The (101) surface of tetragonal ZrOS (space group P4/nmm) (ending in S over O, from the bulk band edges) was studied in DFT-HSE06, where its conduction band minimum below the vacuum level equals 5.14 eV.